crystal & space group & functional & remark & mixing enthalpy with respect to C2/m Ni$_{6}$AgCu and C2/m Ni$_{6}$AlCu [meV atom⁻¹] \\
\hline
Ni$_{12}$AlAgCu$_{2}$ & P$\bar{1}$ & HSE06 hybrid DFT & doubtful: it includes the strain energy of another functional's geometry & 5.892 \\